Computed values

GeRhSnTe6V, two-dimensional (2D) nanosheet | optB86b-vdW | net spin moment 0.20 μ_B/atom
BrINbO, two-dimensional (2D) nanosheet, isotropic in-plane strain of +0.75% | PBE0@PBE | VBM depth below vacuum 6.20 eV
stannite-type Cu2GeHgS4, +2.25% equibiaxial strain in (001) | GGA-PBEsol | strain-induced change in total energy 4.881 meV/atom | direction-averaged in-plane stress σip (positive for tension) 1.774 GPa
Ge4Ni3Pd (Pm), uniaxially strained by -0.8% along [100] | GGA-PBE | maximum first-shell bond length around nickel 2.898 Å | mean transverse normal strain 0.296 %